compound & system & functional & volume difference of the ZrBeSi-type polymorph relative to the original structure [%] & change in DFT band gap on transformation to the ZrBeSi-type structure [eV] \\
\hline
half-Heusler yttrium platinum antimonide & type: ZrBeSi & a second structure type & -4.5 & -0.22 \\